rSCAN run on Na2ZnSiS4 (I-4) finished: calculated bandgap energy = 3.86 eV